Calculations on [Cr(C2H4NO2)(OH)(H2O)3]⁺(aq) (octahedral, quartet, ligand bound by 1 amine N and 1 carboxyl O; ligand, in any protonation state: glycinate) with B3LYP-D4/C-PCM with 12 explicit outer waters yield a mean length of the Cr–O bonds to the ligand's carboxyl donors of 1.965 Å, an average bond distance between Cr and the amine N of the ligand of 2.068 Å, a mean Cr–OH bond distance of 1.937 Å, an average Cr–Ow bond distance of 2.025 Å, a number of H-bonds donated to outer-shell waters of 8 and a hydrogen-bond number NHB (donor: outer waters, acceptor: solute) of 3.